{"compound": "monoclinic Cr5W", "space_group": "C2/m, monoclinic", "method": "optPBE-vdW", "calculated band gap E_g [eV]": 0.00}
{"compound": "MoTa3", "system": "(001)-oriented film, about 11 Å thick ({332} on the underlying cubic axes), with Nb for the outermost Ta", "method": "DFT-HSE06", "calculated band gap E_g [eV]": 0.00}
{"compound": "orthorhombic NiRu2(001)", "space_group": "Cmcm, orthorhombic", "system": "10.5 Å film", "method": "DFT-r2SCAN", "calculated band gap E_g [eV]": 0.00}
{"compound": "monoclinic SnAuPd4(010)", "space_group": "C2/m, monoclinic", "system": "7.9 Å film", "method": "DFT (LDA)", "calculated band gap E_g [eV]": 0.00}
{"compound": "triclinic BiK3O4", "space_group": "P-1, triclinic", "method": "DFT-r2SCAN", "calculated band gap E_g [eV]": 1.80}
{"compound": "tetragonal Al2BaTe4", "space_group": "P4/nbm, tetragonal", "method": "HISS", "calculated band gap E_g [eV]": 2.59}
{"compound": "orthorhombic Nb3TiSi2", "space_group": "Fmm2, orthorhombic", "method": "DFT-HSE06", "calculated band gap E_g [eV]": 0.00}
{"compound": "orthorhombic Rb2TeSe2", "space_group": "Cmc2_1, orthorhombic", "method": "DFT-HSE06", "calculated band gap E_g [eV]": 1.57}
{"compound": "trigonal GaNiTlF6(11-20)", "space_group": "P312, trigonal", "system": "5.2 Å film", "method": "HISS", "calculated band gap E_g [eV]": 6.35}
{"compound": "tetragonal Al3Co2Fe(101)", "space_group": "P4/mmm, tetragonal", "system": "8.0 Å film", "method": "PBEsol+DMFT", "calculated band gap E_g [eV]": 0.00}
{"compound": "monoclinic Zn5Cu4Ba2(100)", "space_group": "C2/m, monoclinic", "system": "10.2 Å film", "method": "DFT-PBEsol", "calculated band gap E_g [eV]": 0.00}
{"compound": "orthorhombic PdNiY2As2", "space_group": "Pmc2_1, orthorhombic", "method": "BLYP", "calculated band gap E_g [eV]": 0.00}